DFT results

Within PBEsol, In6Al3GaP10 [Pm] is found to have a volume per atom of 23.3 Å³ per atom. Within PET-MAD-S 1.6 (machine-learned potential), Sc5B [C2/m] is found to have a volume per atom of 22.4 Å³ per atom. Rb4CdP2 (rubidium cadmium phosphide) [R-3m, no. 166] was studied in SCAN+rVV10, where its volume per atom equals 39.5 Å³ per atom. Within SG4, In5AlAsP3Sb2 [Pm, no. 6] is found to have a volume per atom of 27.8 Å³ per atom.